Simulation summary

With PBEsol + Boltzmann transport with electron-phonon scattering, we obtain for SrBi3 (Pm-3m) (remark: the same calculation in r2SCAN missed its lab check on Hall coefficients for a constant mean free path; without dispersion, so weakly bound layers or chains may lie too far apart) an ordinary RH at 295 K (low-field limit, negative if electron-like) of 2.09 ×10⁻¹⁰ m³/C and a phonon-limited Hall mobility μH at 295 K of 9.8 cm²/(V s).
With transition-state theory on optB88-vdW//r2SCAN+rVV10 (no better than guessing on published processes), we obtain for the initial uptake of MoCl5 after the inhibitor 3-hexyne (100 Pa; a full layer wherever it stays) on bare Mo(110) versus methylated amorphous SiO2 (a model of SiOCH), with 2.8 Si-CH3 and 1.4 OH per nm² (precursor at 10 Pa) (remark: r2SCAN+rVV10 missed its lab check on sticking probabilities; first steps on ideal surfaces, not a film's selectivity; one patch of a glass that a learned potential made; the limits are for a further step that takes 1 s or no time; the slab may have a lower form; this approach missed its lab check on selectivity; uptake on Mo(110) is rough) a log10 uptake-rate ratio, Mo(110) over SiOCH, at 400 °C (lower bound) of -1.7, a log10 uptake-rate ratio, Mo(110) over SiOCH, at 550 °C (lower bound) of -3.8, an upper limit of log10(R_Mo(110)/R_SiOCH) for uptake at 400 °C of 2.8 and an upper limit of log10(R_Mo(110)/R_SiOCH) for uptake at 550 °C of 2.8.
Calculations on tetragonal (P42/nmc) Hf0.5Zr0.5O2 with Be on 3.12% of the cation sites and compensating vacancies on 1.56% of the O sites (clamped to the polar phase's (001) plane at +2% biaxial strain, in its own lowest orientation, one quasi-random Zr16Hf15BeO63 cell) with DFT (PBEsol) (remark: not checked against measurements; the tetragonal cell is distorted, and is tetragonal only on average) yield a min(apc, bpc, cpc) of 5.110 Å, a length of the middle pseudocubic axis of 5.133 Å and a length of the longest pseudocubic cell edge of 5.342 Å.
With r2SCAN-D4//PBE0-D3(BJ), we obtain for the gas-phase reaction [AlCl2(OtBu)]2 → 2 AlCl2(OtBu) (remark: not checked against measurements) a heat of dissociation at 298 K of 310.7 kJ mol⁻¹.